{"formula": "KSmHP3O10", "sg": "P-1", "xc": "r2SCAN", "rms displacement at 298 K (K, a) [Å]": 0.137, "rms displacement at 298 K (K, b) [Å]": 0.225, "rms displacement at 298 K (K, c) [Å]": 0.147, "rms displacement at 298 K (Sm, a) [Å]": 0.069, "rms displacement at 298 K (Sm, b) [Å]": 0.081, "rms displacement at 298 K (Sm, c) [Å]": 0.084}
{"formula": "TlFeBr₃", "sg": "Pnma", "xc": "r2SCAN+U+rVV10", "rms displacement at 298 K (Br, a) [Å]": 0.135, "rms displacement at 298 K (Br, b) [Å]": 0.124, "rms displacement at 298 K (Br, c) [Å]": 0.128}
{"formula": "CaAl2SiN4", "sg": "Pmn21", "xc": "r2SCAN", "rms displacement at 298 K (Ca, a) [Å]": 0.065, "rms displacement at 298 K (Ca, b) [Å]": 0.079, "rms displacement at 298 K (Ca, c) [Å]": 0.073, "rms displacement at 298 K (Al, a) [Å]": 0.061, "rms displacement at 298 K (Al, b) [Å]": 0.060, "rms displacement at 298 K (Al, c) [Å]": 0.058}
{"formula": "CuAl₂Cl₈", "sg": "P2₁/c", "xc": "r2SCAN+rVV10", "rms displacement at 298 K (Cl, a) [Å]": 0.190, "rms displacement at 298 K (Cl, b) [Å]": 0.191, "rms displacement at 298 K (Cl, c) [Å]": 0.177}
{"formula": "YCrW₂O₈", "sg": "P2/c", "xc": "r2SCAN+U", "rms displacement at 298 K (Y, a) [Å]": 0.076, "rms displacement at 298 K (Y, b) [Å]": 0.071, "rms displacement at 298 K (Y, c) [Å]": 0.075, "rms displacement at 298 K (Cr, a) [Å]": 0.061, "rms displacement at 298 K (Cr, b) [Å]": 0.067, "rms displacement at 298 K (Cr, c) [Å]": 0.064}
{"formula": "HoTaO4", "sg": "P2/c", "xc": "r2SCAN", "rms displacement at 298 K (Ho, a) [Å]": 0.060, "rms displacement at 298 K (Ho, b) [Å]": 0.063, "rms displacement at 298 K (Ho, c) [Å]": 0.061, "rms displacement at 298 K (Ta, a) [Å]": 0.055, "rms displacement at 298 K (Ta, b) [Å]": 0.058, "rms displacement at 298 K (Ta, c) [Å]": 0.052}
{"formula": "La₃BiO₇", "sg": "Cmcm", "xc": "r2SCAN", "rms displacement at 298 K (O, a) [Å]": 0.101, "rms displacement at 298 K (O, b) [Å]": 0.092, "rms displacement at 298 K (O, c) [Å]": 0.087}
{"formula": "Ba₄OF₆", "sg": "P6₃mc", "xc": "r2SCAN", "rms displacement at 298 K (Ba, c) [Å]": 0.141, "rms displacement at 298 K (Ba, perpendicular to c) [Å]": 0.129, "rms displacement at 298 K (O, c) [Å]": 0.134, "rms displacement at 298 K (O, perpendicular to c) [Å]": 0.120, "rms displacement at 298 K (F, c) [Å]": 0.176, "rms displacement at 298 K (F, perpendicular to c) [Å]": 0.165}
{"formula": "MgFeInO₄", "sg": "Imma", "xc": "r2SCAN+U", "rms displacement at 298 K (In, a) [Å]": 0.068, "rms displacement at 298 K (In, b) [Å]": 0.057, "rms displacement at 298 K (In, c) [Å]": 0.064, "rms displacement at 298 K (O, a) [Å]": 0.074, "rms displacement at 298 K (O, b) [Å]": 0.072, "rms displacement at 298 K (O, c) [Å]": 0.072}
{"formula": "ScCo2Si2", "sg": "I4/mmm", "xc": "r2SCAN", "rms displacement at 298 K (Sc, c) [Å]": 0.082, "rms displacement at 298 K (Sc, perpendicular to c) [Å]": 0.073, "rms displacement at 298 K (Co, c) [Å]": 0.066, "rms displacement at 298 K (Co, perpendicular to c) [Å]": 0.056, "rms displacement at 298 K (Si, c) [Å]": 0.062, "rms displacement at 298 K (Si, perpendicular to c) [Å]": 0.064}
{"formula": "Ca2Pd2Al", "sg": "C2/c", "xc": "r2SCAN", "rms displacement at 298 K (Ca, a) [Å]": 0.103, "rms displacement at 298 K (Ca, b) [Å]": 0.101, "rms displacement at 298 K (Ca, c) [Å]": 0.108, "rms displacement at 298 K (Pd, a) [Å]": 0.093, "rms displacement at 298 K (Pd, b) [Å]": 0.100, "rms displacement at 298 K (Pd, c) [Å]": 0.094}
{"formula": "CsTmSiS₄", "sg": "P2₁2₁2₁", "xc": "r2SCAN+rVV10", "rms displacement at 298 K (Cs, a) [Å]": 0.211, "rms displacement at 298 K (Cs, b) [Å]": 0.139, "rms displacement at 298 K (Cs, c) [Å]": 0.124, "rms displacement at 298 K (Tm, a) [Å]": 0.096, "rms displacement at 298 K (Tm, b) [Å]": 0.100, "rms displacement at 298 K (Tm, c) [Å]": 0.109}
{"formula": "La(SO₄)Cl", "sg": "P2₁/c", "xc": "r2SCAN", "rms displacement at 298 K (Cl, a) [Å]": 0.104, "rms displacement at 298 K (Cl, b) [Å]": 0.109, "rms displacement at 298 K (Cl, c) [Å]": 0.107, "rms displacement at 298 K (O, a) [Å]": 0.110, "rms displacement at 298 K (O, b) [Å]": 0.118, "rms displacement at 298 K (O, c) [Å]": 0.133}
{"formula": "DyPtAs", "sg": "P63/mmc", "xc": "r2SCAN", "rms displacement at 298 K (Dy, c) [Å]": 0.079, "rms displacement at 298 K (Dy, perpendicular to c) [Å]": 0.091, "rms displacement at 298 K (Pt, c) [Å]": 0.115, "rms displacement at 298 K (Pt, perpendicular to c) [Å]": 0.079, "rms displacement at 298 K (As, c) [Å]": 0.097, "rms displacement at 298 K (As, perpendicular to c) [Å]": 0.073}
{"formula": "Cs4PbCl6", "sg": "R-3c", "xc": "r2SCAN+rVV10", "rms displacement at 298 K (Cs, c) [Å]": 0.163, "rms displacement at 298 K (Cs, perpendicular to c) [Å]": 0.181, "rms displacement at 298 K (Pb, c) [Å]": 0.131, "rms displacement at 298 K (Pb, perpendicular to c) [Å]": 0.142, "rms displacement at 298 K (Cl, c) [Å]": 0.168, "rms displacement at 298 K (Cl, perpendicular to c) [Å]": 0.175}
{"formula": "BaGaSnH", "sg": "P3m1", "xc": "r2SCAN", "rms displacement at 298 K (H, c) [Å]": 0.155, "rms displacement at 298 K (H, perpendicular to c) [Å]": 0.166}
{"formula": "CrPSe₃S", "sg": "C2/m", "xc": "r2SCAN+rVV10", "rms displacement at 298 K (Se, a) [Å]": 0.103, "rms displacement at 298 K (Se, b) [Å]": 0.111, "rms displacement at 298 K (Se, c) [Å]": 0.116, "rms displacement at 298 K (S, a) [Å]": 0.081, "rms displacement at 298 K (S, b) [Å]": 0.097, "rms displacement at 298 K (S, c) [Å]": 0.116}
{"formula": "Mg₂In", "sg": "P6̄2m", "xc": "r2SCAN", "rms displacement at 298 K (Mg, c) [Å]": 0.135, "rms displacement at 298 K (Mg, perpendicular to c) [Å]": 0.122, "rms displacement at 298 K (In, c) [Å]": 0.146, "rms displacement at 298 K (In, perpendicular to c) [Å]": 0.106}
{"formula": "C₄H₈CuF₂N₂O₂", "sg": "P2₁/c", "xc": "r2SCAN+rVV10", "rms displacement at 298 K (O, a) [Å]": 0.154, "rms displacement at 298 K (O, b) [Å]": 0.142, "rms displacement at 298 K (O, c) [Å]": 0.125, "rms displacement at 298 K (F, a) [Å]": 0.170, "rms displacement at 298 K (F, b) [Å]": 0.132, "rms displacement at 298 K (F, c) [Å]": 0.148}
{"formula": "BiGaCr₂S₆", "sg": "P2₁/m", "xc": "r2SCAN", "rms displacement at 298 K (Cr, a) [Å]": 0.087, "rms displacement at 298 K (Cr, b) [Å]": 0.074, "rms displacement at 298 K (Cr, c) [Å]": 0.081, "rms displacement at 298 K (S, a) [Å]": 0.097, "rms displacement at 298 K (S, b) [Å]": 0.084, "rms displacement at 298 K (S, c) [Å]": 0.093}
{"formula": "CsPd2F5", "sg": "Imma", "xc": "r2SCAN", "rms displacement at 298 K (Cs, a) [Å]": 0.147, "rms displacement at 298 K (Cs, b) [Å]": 0.127, "rms displacement at 298 K (Cs, c) [Å]": 0.186, "rms displacement at 298 K (Pd, a) [Å]": 0.119, "rms displacement at 298 K (Pd, b) [Å]": 0.095, "rms displacement at 298 K (Pd, c) [Å]": 0.107}
{"formula": "NbOI₂", "sg": "C2", "xc": "r2SCAN+rVV10", "rms displacement at 298 K (Nb, a) [Å]": 0.100, "rms displacement at 298 K (Nb, b) [Å]": 0.067, "rms displacement at 298 K (Nb, c) [Å]": 0.088, "rms displacement at 298 K (O, a) [Å]": 0.124, "rms displacement at 298 K (O, b) [Å]": 0.069, "rms displacement at 298 K (O, c) [Å]": 0.112}
{"formula": "ordered Hg₀.₅Zn₀.₅Te", "sg": "I4̄2d", "xc": "r2SCAN+rVV10", "rms displacement at 298 K (Hg, c) [Å]": 0.178, "rms displacement at 298 K (Hg, perpendicular to c) [Å]": 0.170, "rms displacement at 298 K (Zn, c) [Å]": 0.136, "rms displacement at 298 K (Zn, perpendicular to c) [Å]": 0.138, "rms displacement at 298 K (Te, c) [Å]": 0.125, "rms displacement at 298 K (Te, perpendicular to c) [Å]": 0.124}
{"formula": "La₂PdO₄", "sg": "P4/ncc", "xc": "r2SCAN", "rms displacement at 298 K (La, c) [Å]": 0.073, "rms displacement at 298 K (La, perpendicular to c) [Å]": 0.082, "rms displacement at 298 K (Pd, c) [Å]": 0.080, "rms displacement at 298 K (Pd, perpendicular to c) [Å]": 0.078, "rms displacement at 298 K (O, c) [Å]": 0.096, "rms displacement at 298 K (O, perpendicular to c) [Å]": 0.090}
{"formula": "Zr₃O", "sg": "R32", "xc": "r2SCAN", "rms displacement at 298 K (Zr, c) [Å]": 0.066, "rms displacement at 298 K (Zr, perpendicular to c) [Å]": 0.067, "rms displacement at 298 K (O, c) [Å]": 0.070, "rms displacement at 298 K (O, perpendicular to c) [Å]": 0.072}
{"formula": "Nb₃SBr₇", "sg": "P3m1", "xc": "r2SCAN+rVV10", "rms displacement at 298 K (Nb, c) [Å]": 0.102, "rms displacement at 298 K (Nb, perpendicular to c) [Å]": 0.080, "rms displacement at 298 K (S, c) [Å]": 0.099, "rms displacement at 298 K (S, perpendicular to c) [Å]": 0.093, "rms displacement at 298 K (Br, c) [Å]": 0.118, "rms displacement at 298 K (Br, perpendicular to c) [Å]": 0.100}
{"formula": "Nd₃AgSiS₇", "sg": "P6₃", "xc": "r2SCAN", "rms displacement at 298 K (Ag, c) [Å]": 0.124, "rms displacement at 298 K (Ag, perpendicular to c) [Å]": 0.096, "rms displacement at 298 K (Nd, c) [Å]": 0.085, "rms displacement at 298 K (Nd, perpendicular to c) [Å]": 0.085, "rms displacement at 298 K (Si, c) [Å]": 0.074, "rms displacement at 298 K (Si, perpendicular to c) [Å]": 0.085}
{"formula": "Y₂CdGe₂", "sg": "P4/mbm", "xc": "r2SCAN", "rms displacement at 298 K (Y, c) [Å]": 0.074, "rms displacement at 298 K (Y, perpendicular to c) [Å]": 0.079, "rms displacement at 298 K (Cd, c) [Å]": 0.151, "rms displacement at 298 K (Cd, perpendicular to c) [Å]": 0.095, "rms displacement at 298 K (Ge, c) [Å]": 0.075, "rms displacement at 298 K (Ge, perpendicular to c) [Å]": 0.082}
{"formula": "CsCuS₄", "sg": "P2₁2₁2₁", "xc": "r2SCAN+rVV10", "rms displacement at 298 K (Cs, a) [Å]": 0.169, "rms displacement at 298 K (Cs, b) [Å]": 0.160, "rms displacement at 298 K (Cs, c) [Å]": 0.145, "rms displacement at 298 K (Cu, a) [Å]": 0.105, "rms displacement at 298 K (Cu, b) [Å]": 0.140, "rms displacement at 298 K (Cu, c) [Å]": 0.156}
{"formula": "Sr₄Mn₃O₈Cl₂", "sg": "I4/mmm", "xc": "r2SCAN+U+rVV10", "rms displacement at 298 K (Cl, c) [Å]": 0.102, "rms displacement at 298 K (Cl, perpendicular to c) [Å]": 0.089}
{"formula": "RbAlSiO₄", "sg": "Pna2₁", "xc": "r2SCAN", "rms displacement at 298 K (Rb, a) [Å]": 0.128, "rms displacement at 298 K (Rb, b) [Å]": 0.159, "rms displacement at 298 K (Rb, c) [Å]": 0.152, "rms displacement at 298 K (Al, a) [Å]": 0.085, "rms displacement at 298 K (Al, b) [Å]": 0.081, "rms displacement at 298 K (Al, c) [Å]": 0.076}
{"formula": "double perovskite Ca₂InNbO₆", "xc": "r2SCAN", "rms displacement at 298 K (Ca, a) [Å]": 0.084, "rms displacement at 298 K (Ca, b) [Å]": 0.079, "rms displacement at 298 K (Ca, c) [Å]": 0.091, "rms displacement at 298 K (In, a) [Å]": 0.062, "rms displacement at 298 K (In, b) [Å]": 0.059, "rms displacement at 298 K (In, c) [Å]": 0.060}